{"compound": "Ta4Os intermetallic", "space_group": "I4/m, #87", "method": "PBEsol", "volume per atom [Å^3/atom]": 17}
{"compound": "Mn2RuC6As6", "space_group": "P-31m, #162", "method": "HSE12s", "remark": "not the ground state", "calculated bandgap [eV]": 0.8}